According to DFT-PBEsol, Cd3F2BrCl3 in Fmm2 has a mean separation ⟨d⟩ between chlorine and its 3 closest neighbors of 2.621 Å.